{"formula": "cubic PtSb", "sg": "No. 225", "xc": "WC", "DOS near EF (about ±0.2 eV) [states/eV per atom]": 0.475, "average Fermi velocity [10⁵ m/s]": 11.36}